DFT results

crystal	symmetry	system	method	remark	result
NbW3	Immm	pressurized to 6 GPa	optB86b-vdW	-	D(E) averaged from about 0.2 eV below to about 0.2 eV above EF 0.390 states/eV per atom; mean Fermi speed 7.922 10⁵ m/s
AgNi	Pm-3m	-	PBEsol	without LO-TO splitting	maximum zone-center phonon frequency (no LO-TO splitting) 225 cm⁻¹
spinel zinc gallate	-	-	HSE06	-	computed bandgap energy 4.4 eV
NaPtPS4	I4/mcm	pressurized to 1 GPa	PBEsol	without LO-TO splitting	maximum zone-center phonon frequency (no LO-TO splitting) 572 cm⁻¹